First-principles data

With r2SCAN+rVV10, we obtain for the reaction Ca-O + H2O → Ca-OH + H-O of one molecule with one Ca-O bond in CaMgSi2O6 in the amorphous state (at one 2.27 Å bond picked as typical, with the attacked Ca bonded to 6 O, and the leaving O to 1 Si and 2 Ca at angles of 117° and 135° to the bond, in the product) (remark: a learned potential made the glass; other bonds change too; the attacked bond doesn't fully break) a net atomic charge on the attacked Ca (Bader) of 1.63 e, a Bader effective charge of the departing O atom of -1.51 e, a Bader charge on the O atom of the molecule of -1.37 e and an AIM charge on the hydrogen atom being transferred of 0.64 e.